Calculated properties

InPt5P (P4/mmm, No. 123); PBE; density of states N(E) averaged over approximately EF ± 0.4 eV: 0.253 states/eV per atom
Pd2TiZrSi4 (Pm, No. 6), neutral vacancy on the silicon sublattice (VSi) (site 2 of 4), 32-atom supercell; r²SCAN; density of states N(E) averaged over approximately EF ± 0.4 eV: 0.456 states/eV per atom
NbMoPt4Si6 (Pm), Pd substituting for Pt (site 3 of 4), 1 in 8; PBEsol; density of states N(E) averaged over approximately EF ± 0.4 eV: 0.229 states/eV per atom
In9Co2K (P6/mmm, No. 191), nickel substitutional on cobalt (NiCo), 1/4 substitution; LAK (remark: doubtful); density of states N(E) averaged over approximately EF ± 0.4 eV: 0.292 states/eV per atom
TiVNb2O8 (Immm); PBEsol; density of states N(E) averaged over approximately EF ± 0.4 eV: 0.466 states/eV per atom; spin polarisation in the vicinity of the Fermi level: 50.69 %; max. atomic spin moment ms: 1.637 Bohr magnetons; energy relative to the composition-weighted average of VNbO4 and TiNbO4 in their Cmmm forms: -7.775 meV per atom
A15 SnV3; LDA (VWN) (remark: doubtful); density of states N(E) averaged over approximately EF ± 0.4 eV: 1.238 states/eV per atom
aluminum antimonide (P1, No. 1), neutral aluminum on the antimony site (AlSb) (site 1 of 5), 30-atom supercell; PBE; density of states N(E) averaged over approximately EF ± 0.4 eV: 0.461 states/eV per atom
CoPd3 (Pm-3m); PBEsol; density of states N(E) averaged over approximately EF ± 0.4 eV: 1.485 states/eV per atom; spin polarisation in the vicinity of the Fermi level: -61.03 %; max. atomic spin moment ms: 2.098 Bohr magnetons; vs measured: CoPd3 (phase not stated): ordered moment = 2 μB (for Co, neutron diffraction)
MoWTa (I4mm, No. 107), niobium substitutional on tungsten (NbW), 11.1% Nb doping; PBE; density of states N(E) averaged over approximately EF ± 0.4 eV: 0.483 states/eV per atom
CuLaBaBO5 (P4bm, No. 100), silver substitutional on copper (AgCu), 1/4 substitution; vdW-DF-cx; density of states N(E) averaged over approximately EF ± 0.4 eV: 0.089 states/eV per atom
TiAgZn3P4 (P-43m); r²SCAN (remark: doubtful); density of states N(E) averaged over approximately EF ± 0.4 eV: 0.376 states/eV per atom
Be2Ta (Fd-3m), Cu substituting for Ta, 1 in 8; PBE; density of states N(E) averaged over approximately EF ± 0.4 eV: 0.545 states/eV per atom
TaTiZrN3 (P3m1, No. 156), vanadium substitutional on tantalum, 1/4 substitution; vdW-DF-C09; density of states N(E) averaged over approximately EF ± 0.4 eV: 0.401 states/eV per atom; spin polarisation in the vicinity of the Fermi level: 1.90 %; total spin moment per cell: 0.483 Bohr magnetons; max. atomic spin moment ms: 0.621 Bohr magnetons
SrRuO3 (I4/mcm); LDA; density of states N(E) averaged over approximately EF ± 0.4 eV: 0.726 states/eV per atom; spin polarisation in the vicinity of the Fermi level: -7.51 %; max. atomic spin moment ms: 0.643 Bohr magnetons; vs measured: SrRuO3 (perovskite, Pnma): ordered moment = 1.4 μB (for Ru, neutron diffraction)
AlMgB4 (Immm, No. 71), gallium substitutional on aluminum (GaAl), 1/4 substitution; LAK; density of states N(E) averaged over approximately EF ± 0.4 eV: 0.124 states/eV per atom
CuMgO2 (I41/amd, No. 141), neutral vacancy on the copper sublattice (VCu), 32-atom supercell; PBE; density of states N(E) averaged over approximately EF ± 0.4 eV: 0.327 states/eV per atom
HgGeSb2 (R3m, No. 160), silicon substitutional on antimony (SiSb) (next to 3 Ge and 1 Hg), 7.14% Si doping; PBEsol; density of states N(E) averaged over approximately EF ± 0.4 eV: 0.344 states/eV per atom
nonacobalt octasulfide (I4/mmm, No. 139), nickel substitutional on cobalt (NiCo) (6-fold site), 1/18 substitution; PBEsol; density of states N(E) averaged over approximately EF ± 0.4 eV: 0.435 states/eV per atom
face-centered cubic lead; PBEsol (remark: doubtful); density of states N(E) averaged over approximately EF ± 0.4 eV: 0.566 states/eV per atom
TaFeLaKO6 (P4mm, No. 99), nitrogen substitutional on oxygen (NO) (site 1 of 4), 8.33% N doping; PBEsol (remark: not the ground state); density of states N(E) averaged over approximately EF ± 0.4 eV: 0.273 states/eV per atom; spin polarisation in the vicinity of the Fermi level: -56.23 %; total spin moment per cell: 6.189 Bohr magnetons; max. atomic spin moment ms: 2.450 Bohr magnetons
WNbS4 (P-6m2, No. 187), neutral vacancy on the niobium sublattice (VNb), 24-atom supercell; LDA; density of states N(E) averaged over approximately EF ± 0.4 eV: 0.268 states/eV per atom
MgMnN2 (I-42d), Li substituting for Mg, 25% Li; PBEsol (remark: doubtful); density of states N(E) averaged over approximately EF ± 0.4 eV: 0.575 states/eV per atom
Co2Ir (Immm, No. 71), with +4.5% equibiaxial strain applied parallel to (010); PBE; density of states N(E) averaged over approximately EF ± 0.4 eV: 1.555 states/eV per atom; max. atomic spin moment ms: 1.465 Bohr magnetons
In2Ni (Fm-3m, No. 225), neutral vacancy on the indium sublattice (VIn), 24-atom supercell; PBEsol; density of states N(E) averaged over approximately EF ± 0.4 eV: 0.462 states/eV per atom
Zr2Ti2C3N (R3m); PBEsol; density of states N(E) averaged over approximately EF ± 0.4 eV: 0.210 states/eV per atom
In2Ga4N3As3 (P3m1), neutral Ga vacancy (site 4 of 4), 36-atom cell; WC; density of states N(E) averaged over approximately EF ± 0.4 eV: 0.236 states/eV per atom
PdPtSi (I-4m2, No. 119), neutral platinum on the silicon site (PtSi), 24-atom supercell; LAK; density of states N(E) averaged over approximately EF ± 0.4 eV: 0.390 states/eV per atom
Co23B6 (Fm-3m), neutral C interstitial, 29-atom cell; PBE; density of states N(E) averaged over approximately EF ± 0.4 eV: 1.054 states/eV per atom; spin polarisation in the vicinity of the Fermi level: -55.09 %; total spin moment per cell: 27.02 Bohr magnetons; max. atomic spin moment ms: 1.920 Bohr magnetons
Ta3V (P2/m), under -0.8% of biaxial strain in the (001) plane ({211} on the underlying cubic axes); r2SCAN+SOC; density of states N(E) averaged over approximately EF ± 0.4 eV: 1.332 states/eV per atom
trigonal barium disilicide (P-3m1, No. 164); LDA; density of states N(E) averaged over approximately EF ± 0.4 eV: 0.348 states/eV per atom
Ti2ZrHfGe2Si6 (C2, No. 5); LAK; density of states N(E) averaged over approximately EF ± 0.4 eV: 0.313 states/eV per atom
HfTiCN (P4/mmm, No. 123), neutral vacancy on the titanium sublattice (VTi), -1% biaxial strain in the (001) plane of the ordered structure, 32-atom supercell; PBEsol; density of states N(E) averaged over approximately EF ± 0.4 eV: 0.244 states/eV per atom